At the r²SCAN level, cubic Ca3Ir4Sn4 intermetallic (I-43m, no. 217) shows a quadrupole coupling size (Ir) of 142 MHz and a highest NQR line (Ir) of 71.2 MHz.

According to r²SCAN, rhombohedral Y2Rh3Ir intermetallic (R-3m, no. 166) has a quadrupole coupling size (Ir) of 334 MHz and a highest NQR line (Ir) of 167 MHz.

According to r²SCAN, tetragonal Co2IrPd intermetallic (P4/mmm, no. 123) has a quadrupole coupling size (Ir) of 48.1 MHz and a highest NQR line (Ir) of 24.0 MHz.

According to r²SCAN, ScIrZn (Cmcm) has a quadrupole coupling size (Ir) of 348 MHz and a highest NQR line (Ir) of 186 MHz.

According to r²SCAN+rVV10, BaAu2SnSb (I-4m2) has a quadrupole coupling size (Au) of 169 MHz and a highest NQR line (Au) of 85.4 MHz.

At the r²SCAN level, hexagonal manganese gold carbide (Mn2AuC) (P6_3/mmc, no. 194) shows a quadrupole coupling size (Au) of 214 MHz, a highest NQR line (Au) of 107 MHz and a field gradient Vzz (C) of 0.28 ×10²¹ V/m².

According to r²SCAN, V2CoPt3 (Cmmm) has a quadrupole coupling size (Co) of 10.3 MHz and a highest NQR line (Co) of 2.15 MHz.

According to r²SCAN, tetragonal ScIrGa5 intermetallic (P4/mmm, no. 123) has a quadrupole coupling size (Ir) of 122 MHz and a highest NQR line (Ir) of 60.9 MHz.

At the r²SCAN level, tetragonal Ca2IrPt3Ga4 intermetallic (P-4m2, no. 115) shows a quadrupole coupling size (Ir) of 328 MHz and a highest NQR line (Ir) of 164 MHz.

According to r²SCAN, tetragonal SrAuIn5 intermetallic (P4/mmm, no. 123) has a quadrupole coupling size (Au) of 22.5 MHz and a highest NQR line (Au) of 11.3 MHz.

At the r²SCAN level, orthorhombic YRhIr intermetallic (Imma, no. 74) shows a quadrupole coupling size (Ir) of 371 MHz and a highest NQR line (Ir) of 186 MHz.

At the r²SCAN level, tetragonal LaAu4Sn6 intermetallic (I-42m, no. 121) shows a quadrupole coupling size (Au) of 74.2 MHz and a highest NQR line (Au) of 37.7 MHz.